Calculated properties

| Formula | Space group | System | Functional | Strain perpendicular to the (11-20) plane [%] |
|---|---|---|---|---|
| SbVSe4 | P-6m2 | +2% biaxial strain in the (11-20) plane | PBE+D3(BJ) | -0.854 |
| AlGaMgO4 | R3m | (11-20) in-plane biaxial strain of +1.2% | GGA-PBEsol | -1.226 |